First-principles data

ordered NiSi0.5Ge0.5 (Pmc2_1), uniaxial strain ∥ [010]: -2.25%; DFT (PBEsol); density of states within about 0.2 eV of the Fermi level: 0.281 states/eV per atom
ReMoTe4 (P-6m2); r2SCAN+rVV10; density of states within about 0.2 eV of the Fermi level: 0.318 states/eV per atom; spin polarisation near the Fermi level: 77.95 %; largest spin moment on one atom: 1.013 μB
CrTiN2 (R-3m), under 6 GPa pressure; r2SCAN+rVV10 (remark: doubtful); density of states within about 0.2 eV of the Fermi level: 0.246 states/eV per atom; mean Fermi velocity: 5.044 10⁵ m/s; spin polarisation near the Fermi level: -75.37 %; largest spin moment on one atom: 2.539 μB
Gd3AlGe (Pm-3m); DFT (PBE) (remark: doubtful); density of states within about 0.2 eV of the Fermi level: 0.807 states/eV per atom; spin polarisation near the Fermi level: -45.66 %
ordered Hf0.2Ti0.8N (I4/m), uniaxial strain ∥ [100]: -0.8%; DFT (PBE); density of states within about 0.2 eV of the Fermi level: 0.426 states/eV per atom; energy relative to the unstrained cell: 0.976 meV/atom; uniaxial stress, positive in tension: -3.910 GPa
famatinite (Cu3SbS4), under biaxial strain of +3% in the (100) plane; r2SCAN meta-GGA; density of states within about 0.2 eV of the Fermi level: 0.165 states/eV per atom; energy relative to the unstrained cell: 8.409 meV/atom; mean in-plane stress, positive in tension: 2.357 GPa
Pb2CGe (P-4m2); PW91; density of states within about 0.2 eV of the Fermi level: 0.367 states/eV per atom
InPt5P (P4/mmm), under biaxial strain of -1.5% in the (001) plane; DFT (PBEsol); density of states within about 0.2 eV of the Fermi level: 0.208 states/eV per atom; energy relative to the unstrained cell: 9.195 meV/atom; mean in-plane stress, positive in tension: -6.231 GPa
ScCoH2 (Pmmm); DFT-LDA; density of states within about 0.2 eV of the Fermi level: 0.635 states/eV per atom; mean Fermi velocity: 2.932 10⁵ m/s; largest spin moment on one atom: 0.000 μB
hcp osmium, under biaxial strain of +2.25% in the (0001) plane; DFT-LDA; density of states within about 0.2 eV of the Fermi level: 0.571 states/eV per atom; mean Fermi velocity: 7.943 10⁵ m/s; energy relative to the unstrained cell: 36.20 meV/atom; mean in-plane stress, positive in tension: 18.30 GPa
δ-Ni2Al3, uniaxial strain ∥ [0001]: -0.8%; PW91; density of states within about 0.2 eV of the Fermi level: 0.265 states/eV per atom
WPBr (P-6m2); r2SCAN+rVV10; density of states within about 0.2 eV of the Fermi level: 0.905 states/eV per atom
corundum vanadium(III) oxide (R-3c); r2SCAN meta-GGA (remark: doubtful); density of states within about 0.2 eV of the Fermi level: 0.507 states/eV per atom; spin polarisation near the Fermi level: 37.18 %
Cu2AgAl (P-3m1); DFT-LDA (remark: doubtful); density of states within about 0.2 eV of the Fermi level: 0.268 states/eV per atom
CdGeP2 (P-4m2), at 2 GPa; DFT-LDA (remark: doubtful); density of states within about 0.2 eV of the Fermi level: 0.087 states/eV per atom
ordered Ge0.5SiSn0.5C (Imm2), under 6 GPa pressure; LAK; density of states within about 0.2 eV of the Fermi level: 0.233 states/eV per atom
MgRhGe3 (I4mm); DFT (PBE); density of states within about 0.2 eV of the Fermi level: 0.324 states/eV per atom
Nb2TaC3 (Immm), uniaxial strain ∥ [001]: -2.25%; LAK; density of states within about 0.2 eV of the Fermi level: 0.316 states/eV per atom
VHfO4 (I-4m2); DFT (PBE); density of states within about 0.2 eV of the Fermi level: 0.581 states/eV per atom; spin polarisation near the Fermi level: 98.59 %; largest spin moment on one atom: 1.030 μB
Cd2BaSb2 (P-3m1); WC (remark: doubtful); density of states within about 0.2 eV of the Fermi level: 0.035 states/eV per atom
ZrCdH3 (Cmcm); PW91; density of states within about 0.2 eV of the Fermi level: 0.249 states/eV per atom
TaZrSi4 (F222), using the TiTaSi4 cell parameters; DFT-LDA; density of states within about 0.2 eV of the Fermi level: 0.196 states/eV per atom
CrVTaC (P-3m1), under 12 GPa pressure; DFT (PBEsol); density of states within about 0.2 eV of the Fermi level: 0.670 states/eV per atom
Nb2SiN (P4/mmm); r2SCAN meta-GGA; density of states within about 0.2 eV of the Fermi level: 0.575 states/eV per atom; mean Fermi velocity: 5.835 10⁵ m/s
CoRuSi4 (P4/mmm); DFT (PBE); density of states within about 0.2 eV of the Fermi level: 0.446 states/eV per atom
TaTi2Hf2N5 (Imm2); revTPSS; density of states within about 0.2 eV of the Fermi level: 0.408 states/eV per atom
RuNi2Si6 (Immm); LAK; density of states within about 0.2 eV of the Fermi level: 0.210 states/eV per atom
Co3Au (Pm-3m); optB88-vdW; density of states within about 0.2 eV of the Fermi level: 1.035 states/eV per atom; mean Fermi velocity: 3.489 10⁵ m/s; spin polarisation near the Fermi level: -73.58 %; largest spin moment on one atom: 1.628 μB
AlSc2P3 (P-6m2), under 5 GPa pressure; r2SCAN meta-GGA; density of states within about 0.2 eV of the Fermi level: 0.159 states/eV per atom
Fe (iron) (Im-3m); WC; density of states within about 0.2 eV of the Fermi level: 0.934 states/eV per atom; mean Fermi velocity: 4.408 10⁵ m/s; spin polarisation near the Fermi level: 38.62 %; largest spin moment on one atom: 2.050 μB; vs experimental value: ordered moment = 2.18 μB (for Fe, net of 3d and 4s parts, neutron diffraction)
MoNbGe2Si2 (F222), uniaxial strain ∥ [100]: -1.5%; r2SCAN meta-GGA; density of states within about 0.2 eV of the Fermi level: 0.411 states/eV per atom; energy relative to the unstrained cell: 3.523 meV/atom; uniaxial stress, positive in tension: -5.051 GPa
BiCr2Br2I (Pmm2); r2SCAN+rVV10; density of states within about 0.2 eV of the Fermi level: 0.381 states/eV per atom; spin polarisation near the Fermi level: 84.63 %; largest spin moment on one atom: 3.703 μB